heavily arsenic-doped 3C-SiC (F-43m, doping concentration 1.8×10²¹ cm⁻³, 3.7% Si-site substitution), periodically repeated neutral dopants, lattice constants fixed at the undoped r2SCAN values by r2SCAN meta-GGA (remark: not checked against measurements) -> mean linear lattice strain if the cell were freed 0.117 %, linear lattice strain per dopant density 0.65 Å³, calculated change in the band gap from the dopants' lattice strain alone 0.002 eV
NbNiGe (Pnma), r2SCAN structure, axes b < a < c by r2SCAN + Boltzmann transport with a constant mean free path (remark: this method missed its lab check; the bands' parts of the mean Hall coefficient nearly cancel, so unequal scattering could change even its sign; so anisotropic that a polycrystal's value can lie far from the mean) -> apparent carrier density from the size of the mean Hall coefficient at 295 K 16.2 ×10²² cm⁻³, Hall mobility at 295 K per nm of mean free path 0.200 cm²/(V s)
gaseous YCl3(CO), name: carbonyltrichloroyttrium by ωB97M-V//ωB97X-D3(BJ) (remark: not checked against measurements) -> vertical ionization energy 11.33 eV, adiabatic ionization energy 10.39 eV, vertical electron affinity 0.82 eV, adiabatic electron affinity 1.81 eV, anion vertical detachment energy 2.61 eV
hydroxylated m-HfO2(-111) slab with 2.3 singly coordinated and 2.3 bridge-bonded OH groups per nm² of surface, C atom (in C6H16HfN2; bonded to 3 H and C; C-C 1.53 Å) of the adsorbed product of the step O-H* + O-Hf(NEtMe)3* → (O)2Hf(NEtMe)2* + HNEtMe (earlier: Hf(NEtMe)4 binds at O-H and loses NEtMe as HNEtMe), coverage = 0.76/nm2 by HSE06 ΔSCF on r2SCAN+rVV10 geometries (remark: its lab check passed, but had no case like this; the product may have lower forms) -> core-level C 1s binding energy (from the vacuum level of the adsorbate-free surface, calibrated to one measured line) 289.55 eV
H-passivated Si(001)-2×1, reaction SiH3CH3(g) + H* → SiH2CH3* + H2(g) (exchange with a surface group; the two bonds swap partners) at a surface Ge atom next to Ge, simulation box cross-sectional area: 2.36 nm2 by transition-state theory on HSE06-D3(BJ)//r2SCAN+rVV10 with a ωB97M-V cluster correction (remark: not checked against measurements) -> log10 of the rate constant of crossing the barrier in s⁻¹ (from the adsorbed state, 800 °C) 2.4
N occupying the oxygen site in amorphous 1:2:1 In-Ga-Zn oxide, O site, original bond lengths Ga–O 1.88 Å, Zn–O 2.03 and 2.12 Å, In–O 2.32 Å, E_F at the CBM, referenced to ½N2 and ½O2 by r2SCAN meta-GGA (remark: a learned potential made the glass; not checked against measurements, and a related check on crystals missed; one site in one model) -> formation energy (charge +1) 5.87 eV, formation energy (charge -1) 3.43 eV
pair of neutral K and Sn atoms in vacuum, ΔE = E_pair − ΣE_atom, lowest electronic state identified by scalar-relativistic PBE0 (remark: not checked against measurements) -> interaction energy (0.25 Å apart) 9857.2 eV, interaction energy (0.3 Å apart) 6542.0 eV, interaction energy (0.35 Å apart) 4413.0 eV, interaction energy (0.4 Å apart) 3100.5 eV, interaction energy (0.45 Å apart) 2252.8 eV, interaction energy (0.5 Å apart) 1685.1 eV
bare Ru(0001), C atom (bonded to O and Co, and to 3 Ru of the surface; one of 2 alike) of intact adsorbed CoCp(CO)2, coverage 0.99 per nm² by PBEsol ΔSCF on r2SCAN+rVV10 geometries (remark: not checked against measurements; at best metastable, as a reacted form is lower) -> core-level C 1s binding-energy shift (relative to C bonded to O and Co in gaseous CoCp(CO)2, after adding the adsorbate-free surface's work function) -2.21 eV